germanium (Ge), substitutional Rh (RhGe), at the measured lattice, charge +1, atom: Ge with 1 Rh at 2.37 Å and 3 Ge at 2.48 Å, 2.4 Å from the defect | r2SCAN ΔSCF (remark: such values missed their lab check; one k-point can split like atoms by about 0.3 eV) | initial-state Ge 2p binding-energy shift with respect to the pristine crystal 0.14 eV